Computed values

According to PBEsol, CaPdAlGe in R3m has a DOS near E_F (about ±0.4 eV) of 0.452 states/eV per atom.

According to r2SCAN-L, HfZrN2 in P63/mmc has a DOS near E_F (about ±0.4 eV) of 0.112 states/eV per atom.

At the WC level, B2 MoW in Pm-3m (1 + 1 superlattice) shows a DOS near E_F (about ±0.4 eV) of 0.540 states/eV per atom, a shear modulus (VRH average) of 144.5 GPa, an isotropic Young's modulus in the Voigt–Reuss–Hill (VRH) scheme of 374.9 GPa, a VRH Poisson's ratio of 0.297, a longitudinal sound velocity v_l (polycrystalline) of 5.811 km/s and a polycrystalline shear wave velocity of 3.120 km/s.

At the GAM level, orthorhombic Ge2 Hf1 Nb1 Pt2 in Pmn2_1 shows a DOS near E_F (about ±0.4 eV) of 0.480 states/eV per atom.

At the WC level, tetragonal Si1 Ti2 in P4/nmm shows a DOS near E_F (about ±0.4 eV) of 0.903 states/eV per atom.

According to HSE12s+SOC, HfTiInGa in P4mm has a DOS near E_F (about ±0.4 eV) of 0.520 states/eV per atom.

According to WC, TlSb2 in P6/mmm has a DOS near E_F (about ±0.4 eV) of 0.511 states/eV per atom.

According to BEEF-vdW, orthorhombic Hg1 P1 Ru2 in Cmcm has a DOS near E_F (about ±0.4 eV) of 0.704 states/eV per atom.

According to PBEsol, Hf4ZrTiN2 in Cmmm (2 + 2 superlattice) has a DOS near E_F (about ±0.4 eV) of 0.590 states/eV per atom.

According to r2SCAN+rVV10, monoclinic Hf1 Se1 Te3 Ti1 in Pm has a DOS near E_F (about ±0.4 eV) of 0.361 states/eV per atom.

At the LDA level, rhombohedral Ge2 Ta3 Ti3 in R32 ((1,1) superlattice) shows a DOS near E_F (about ±0.4 eV) of 1.249 states/eV per atom.

At the r2SCAN level, rhombohedral Co1 Hf1 Ni1 Si3 in R3m shows a DOS near E_F (about ±0.4 eV) of 0.353 states/eV per atom.

According to PBEsol, LaPdGa2 in Cmcm has a DOS near E_F (about ±0.4 eV) of 0.670 states/eV per atom.

According to LDA, tetragonal Cu1 Ir1 Zr4 in P4/mmm has a DOS near E_F (about ±0.4 eV) of 0.804 states/eV per atom.

According to HISS, Ba2La4FeCo in R3m (1 + 1 superlattice) has a DOS near E_F (about ±0.4 eV) of 0.856 states/eV per atom.

At the r2SCAN+D3(BJ) level, orthorhombic Rh3 Ru1 Zr4 in Amm2 shows a DOS near E_F (about ±0.4 eV) of 0.452 states/eV per atom.